## tetragonal Li2BeS2 in P-4m2, no. 115
GGA-PBE results
formation energy: -1.06 eV/atom

## monoclinic MnCrO3 in Cc, no. 9
r²SCAN+rVV10 results
remark: the magnetic order is undecided
largest atomic moment: 3.24 μB
magnetisation: 0.00 T
lead of parallel spins over the best other order: -52 meV per magnetic atom

## TlSrCl3 in Pnma
HSE06 hybrid DFT results
computed band gap: 5.22 eV

## PdI2Br in C2
HSE06 hybrid DFT results
computed band gap: 0.53 eV